Computed values

- tetra-auricupride (CuAu): LDA resistivity times mean free path, ρλ (in the basal plane) 7.979 10⁻¹⁶ Ω m², resistivity times mean free path, ρλ (along c) 8.817 10⁻¹⁶ Ω m²